Computed values

formula, symmetry, theory, mean electron effective mass [m_e]
CdZn3Te2S2, Amm2, r2SCAN+D3(BJ), 0.15
Ba2Sr2As2O, I4/mmm, GGA-PBEsol, 0.17